Calculated properties

Mn2PdAu9 in P4/mmm, #123 by r2SCAN -> orbital-resolved DOS at EF for Mn 3d (eV⁻¹ per Mn atom) 0.23, orbital-resolved DOS at EF for Pd 4d (eV⁻¹ per Pd atom) 0.18, orbital-resolved DOS at EF for Au 5d (eV⁻¹ per Au atom) 0.11